Computed values

According to r2SCAN+rVV10, the (100) surface of Bi4As3S (space group Pm) (ending in 2 As over 2 Bi and, on the other side, ending in 2 Bi over S) has a γ<sub>avg</sub> of 0.44 J/m^2 and a tensile surface stress averaged over both faces and all in-plane directions of 2.3 N/m.

According to r2SCAN meta-GGA, a (0 0 1) slab of La<sub>2</sub>PtCuSn<sub>4</sub> (space group Amm2, #38) (half a plane of Sn termination above La and, on the other side, half a plane of Sn termination above Sn and La) has a γ<sub>avg</sub> of 1.12 J/m^2 and a tensile surface stress averaged over both faces and all in-plane directions of 0.7 N/m.

At the r2SCAN meta-GGA level, a (10-11) slab of SrGa<sub>3</sub>(BO<sub>3</sub>)<sub>4</sub> (space group R32, #155) (O termination above O and B and, on the other side, O termination above O and Ga) shows a γ<sub>avg</sub> of 0.63 J/m^2 and a tensile surface stress averaged over both faces and all in-plane directions of 2.9 N/m.

According to r2SCAN meta-GGA, a (3 1 0) slab of RbMg<sub>4</sub>Mn<sub>6</sub>O<sub>15</sub> (space group Im-3m, #229) (O termination above 2 Mg (out of Mg<sub>2</sub>Mn<sub>2</sub>O<sub>2</sub>), O, Mn (out of Mn<sub>2</sub>O<sub>2</sub>) and 2 O and, on the other side, MnO<sub>2</sub> (out of Mn<sub>2</sub>O<sub>2</sub>) termination above Mn<sub>2</sub>O<sub>2</sub> (out of Mg<sub>2</sub>Mn<sub>2</sub>O<sub>2</sub>) and Mn<sub>2</sub>O<sub>2</sub>) has a γ<sub>avg</sub> of 1.17 J/m^2 and a tensile surface stress averaged over both faces and all in-plane directions of 1.7 N/m.

According to r2SCAN+U, the (010) surface of CuFeO(PO4) (space group Pnma) (ending in half a plane of Cu over O) has a γ<sub>avg</sub> of 1.08 J/m^2 and a tensile surface stress averaged over both faces and all in-plane directions of 0.4 N/m.

At the r2SCAN meta-GGA level, a (1 1 0) slab of strontium orthostannate (space group P4<sub>2</sub>/ncm, #138) (Sr<sub>2</sub>SnO<sub>4</sub> termination above O and, on the other side, O termination above Sr) shows a γ<sub>avg</sub> of 1.08 J/m^2, a filled surface-state level above E<sub>v</sub> of 0.45 eV, an unoccupied surface-state depth (E<sub>c</sub> − E<sub>ss</sub>) of 0.63 eV and a tensile surface stress averaged over both faces and all in-plane directions of 1.1 N/m.

At the r2SCAN meta-GGA level, the (110) surface of LaOs4B4 (space group P42/n) (ending in La over B and, on the other side, ending in B over Os) shows a γ<sub>avg</sub> of 2.26 J/m^2 and a tensile surface stress averaged over both faces and all in-plane directions of -0.4 N/m.

At the r2SCAN meta-GGA level, the (001) surface of Y5Ge6 (space group Cmmm) (ending in Y2Ge4 over Y3Ge2 and, on the other side, ending in Y3Ge2 over Y2Ge4) shows a γ<sub>avg</sub> of 1.51 J/m^2 and a tensile surface stress averaged over both faces and all in-plane directions of 1.3 N/m.

At the r2SCAN meta-GGA level, a (0 0 1) slab of Zn<sub>2</sub>GaPN<sub>4</sub> (space group I-4, #82) (Zn (out of ZnGa) termination above 2 N and, on the other side, Ga (out of ZnGa) termination above 2 N) shows a γ<sub>avg</sub> of 2.98 J/m^2 and a tensile surface stress averaged over both faces and all in-plane directions of 0.1 N/m.

According to r2SCAN meta-GGA, a (0001) slab of Cu<sub>3</sub>VTe<sub>3</sub>Se (space group R3m, #160) (V termination above 3 Te and, on the other side, 3 Cu termination above Se) has a γ<sub>avg</sub> of 0.57 J/m^2 and a tensile surface stress averaged over both faces and all in-plane directions of 0.2 N/m.

At the r2SCAN meta-GGA level, a (0 0 1) slab of ordered CuGa<sub>0.5</sub>Al<sub>1.5</sub> (space group P-4m2, #115) (half a plane of Cu termination above 2 Al and, on the other side, half a plane of Cu termination above GaAl) shows a γ<sub>avg</sub> of 1.60 J/m^2 and a tensile surface stress averaged over both faces and all in-plane directions of 0.1 N/m.

At the r2SCAN meta-GGA level, the (110) surface of Zn2SnSiAs4 (space group I-42m) (ending in As over 2 Zn and, on the other side, ending in SnSiAs2 over As) shows a γ<sub>avg</sub> of 0.81 J/m^2 and a tensile surface stress averaged over both faces and all in-plane directions of 0.7 N/m.

At the r2SCAN meta-GGA level, a (1 1 1) slab of Heusler Cu<sub>2</sub>HfAl (space group Fm-3m, #225) (Hf termination above Cu and, on the other side, Cu termination above Al) shows a γ<sub>avg</sub> of 2.03 J/m^2 and a tensile surface stress averaged over both faces and all in-plane directions of 2.9 N/m.

According to r2SCAN meta-GGA, a (1 0 0) slab of BaHg (space group Pm-3m, #221) (Ba termination above Hg and, on the other side, Hg termination above Ba) has a γ<sub>avg</sub> of 0.62 J/m^2 and a tensile surface stress averaged over both faces and all in-plane directions of -0.1 N/m.

According to r2SCAN+U, a (10-11) slab of Ba<sub>6</sub>Ni<sub>5</sub>O<sub>15</sub> (space group R32, #155) (BaO termination above Ni and, on the other side, O termination above O and BaNi) has a γ<sub>avg</sub> of 1.01 J/m^2 and a tensile surface stress averaged over both faces and all in-plane directions of 0.6 N/m.

According to r2SCAN meta-GGA, the (101) surface of Ba2Ir3PdSb4 (space group P-4m2) (ending in PdSb over IrSb and, on the other side, ending in 2 Ba over IrSb) has a γ<sub>avg</sub> of 0.87 J/m^2 and a tensile surface stress averaged over both faces and all in-plane directions of 1.1 N/m.

At the r2SCAN meta-GGA level, a (0 1 1) slab of CaAuSn (space group Imm2, #44) (Au termination above Ca and, on the other side, CaSn termination above Au) shows a γ<sub>avg</sub> of 0.69 J/m^2 and a tensile surface stress averaged over both faces and all in-plane directions of 0.4 N/m.

According to r2SCAN+rVV10, a (1 1 0) slab of GaAlSe<sub>3</sub> (space group Cc, #9) (Se termination above Ga and, on the other side, Se termination above Se and Ga) has a γ<sub>avg</sub> of 0.81 J/m^2 and a tensile surface stress averaged over both faces and all in-plane directions of 0.0 N/m.

At the r2SCAN meta-GGA level, the (100) surface of BaScCo4P4 (space group P4/mmm) (ending in ScCo2P2 over BaCo2P2 and, on the other side, ending in BaCo2P2 over ScCo2P2) shows a γ<sub>avg</sub> of 1.56 J/m^2 and a tensile surface stress averaged over both faces and all in-plane directions of 0.5 N/m.

According to r2SCAN meta-GGA, a (0 0 1) slab of vlodavetsite (Ca<sub>2</sub>Al(SO<sub>4</sub>)<sub>2</sub>ClF<sub>2</sub>·4H<sub>2</sub>O) (4 O termination above Ca and, on the other side, F termination above 4 H) has a γ<sub>avg</sub> of 0.36 J/m^2, a filled surface-state level above E<sub>v</sub> of 0.16 eV and a tensile surface stress averaged over both faces and all in-plane directions of 0.3 N/m.

According to r2SCAN meta-GGA, a (0001) slab of CaZnSi (space group P6<sub>3</sub>/mmc, #194) (ZnSi termination above Ca and, on the other side, Ca termination above ZnSi) has a γ<sub>avg</sub> of 1.34 J/m^2 and a tensile surface stress averaged over both faces and all in-plane directions of 0.9 N/m.

At the r2SCAN meta-GGA level, a (1 1 0) slab of quadruple perovskite SrCu<sub>3</sub>Sn<sub>4</sub>O<sub>12</sub> (2 O termination above O) shows a γ<sub>avg</sub> of 1.51 J/m^2, a filled surface-state level above E<sub>v</sub> of 0.50 eV, an unoccupied surface-state depth (E<sub>c</sub> − E<sub>ss</sub>) of 0.62 eV and a tensile surface stress averaged over both faces and all in-plane directions of 1.8 N/m.

At the r2SCAN meta-GGA level, the (100) surface of antiperovskite Mn3SnN (space group Pm-3m) (ending in Mn2N over MnSn and, on the other side, ending in MnSn over Mn2N) shows a γ<sub>avg</sub> of 1.00 J/m^2 and a tensile surface stress averaged over both faces and all in-plane directions of 2.0 N/m.

At the r2SCAN+rVV10 level, a (0001) slab of HgGa<sub>4</sub>Sb<sub>4</sub>Te (space group R3m, #160) (half a plane of Hg termination above Sb and, on the other side, half a plane of Hg termination above Te) shows a γ<sub>avg</sub> of 0.58 J/m^2 and a tensile surface stress averaged over both faces and all in-plane directions of 0.9 N/m.